DFT results

Q: What does r2SCAN give for BeAcSi (space group P6$_3$/mmc)?
A: The largest atomic moment is 0.14 μB, the magnetisation is 0.10 T, the size of the spin polarisation at Fermi level is 24 % and the lead of parallel spins over the best other order is 27 meV per magnetic atom.

Q: What does r2SCAN+U give for Fe$_3$NiO$_6$ (space group Pc)?
A: The largest atomic moment is 3.88 μB, the magnetisation is 0.00 T and the lead of parallel spins over the best other order is -135.6 meV per magnetic atom.

Task: estimate the r2SCAN+U result for Ac2NiReO6 (space group P21/c).
Answer: largest atomic moment 1.64 μB, magnetisation 0.00 T and lead of parallel spins over the best other order -181 meV per magnetic atom

Task: estimate the r2SCAN result for manganese tungstate (space group I4$_1$md).
Answer: largest atomic moment 3.94 μB, magnetisation 0.00 T and lead of parallel spins over the best other order -30 meV per magnetic atom
As measured, MnWO4 (P2/c) has an ordered moment of 4.42 μB (for Mn).

Q: What does r2SCAN give for CuTlCs$_2$F$_6$ (space group C2/m)?
A: The largest atomic moment is 0.73 μB, the magnetisation is 0.00 T and the lead of parallel spins over the best other order is -8 meV per magnetic atom.

Q: What does r2SCAN give for Mn2Fe3Ni9P7 (space group P-6) (remark: the magnetic order is undecided)?
A: The largest atomic moment is 3.89 μB, the magnetisation is 0.39 T and the size of the spin polarisation at Fermi level is 39 %.

Task: estimate the r2SCAN+rVV10 result for TcSrBaO$_4$ (space group P4/nmm).
Answer: largest atomic moment 1.49 μB, magnetisation 0.00 T and lead of parallel spins over the best other order -302 meV per magnetic atom

Q: What does r2SCAN give for Li5Cr3O8 (space group C2)?
A: The largest atomic moment is 2.00 μB, the magnetisation is 0.61 T and the lead of parallel spins over the best other order is 6 meV per magnetic atom.

Q: What does r2SCAN+U give for Ti$_8$O$_{11}$ (space group P1)?
A: The largest atomic moment is 0.89 μB and the magnetisation is 0.11 T.

Q: What does r2SCAN give for Fe$_2$MgAs$_2$ (space group Pmma)?
A: The largest atomic moment is 2.80 μB, the magnetisation is 0.00 T and the lead of parallel spins over the best other order is -151 meV per magnetic atom.

Task: estimate the r2SCAN result for Ga$_2$Mn$_6$NbGe$_4$ (space group P6/mmm).
Answer: largest atomic moment 2.58 μB, magnetisation 0.00 T, size of the spin polarisation at Fermi level 0.0 % and lead of parallel spins over the best other order -23.1 meV per magnetic atom

Q: What does r2SCAN+U give for RuScNi$_2$O$_6$ (space group R3)?
A: The largest atomic moment is 1.65 μB and the lead of parallel spins over the best other order is -89 meV per magnetic atom.